First-principles data

Y$_3$ReB$_7$ in #63; DFT-PBEsol; maximum distance from B to its first-shell neighbors 1.988 angstrom